DFT results

Crystal; Symmetry; System; Method; Volume [Å^3/atom]
La4MgAgPb2; P4/mmm, #123; 1 + 1 superlattice; HSE06; 30.7
Hg2SeS; P-4m2; 1 + 1 superlattice; SG4; 27.2